Calculated properties

At the PBE level, Pt₃SrBa₂Sb₃ in R32 shows a bulk modulus B of 58 GPa. According to PET-MAD-S 1.6 (machine-learned potential), Al4PBi2Sb in I-42m has a bulk modulus B of 53 GPa. According to PBE, In₃Al₃AsP₂Bi₃ in Cm has a bulk modulus B of 45 GPa. According to PET-OMat-S (machine-learned potential), NiRuGeSi in P2₁ has a bulk modulus B of 172 GPa. At the PET-OMat-S (machine-learned potential) level, GaAlNi₈La₂ in P-6m2 shows a bulk modulus B of 125 GPa. At the PET-OMat-S (machine-learned potential) level, silver arsenide (Ag₃As) in P6₃cm shows a bulk modulus B of 76 GPa. At the PET-OMat-S+D3(BJ) (machine-learned potential) level, HgMgZn2S2Se2 in P1 shows a bulk modulus B of 60 GPa. At the MACE-MPA-0 (machine-learned potential) level, GaB₃SbP₃ in R3m shows a bulk modulus B of 109 GPa.